Computed values

r2SCAN run on AuInSb (#38) finished: formation energy from the elements = -0.10 eV atom⁻¹
MACE-MPA-0+D3(BJ) (machine-learned potential) run on In2SeS (#160) finished: formation energy from the elements = -0.54 eV atom⁻¹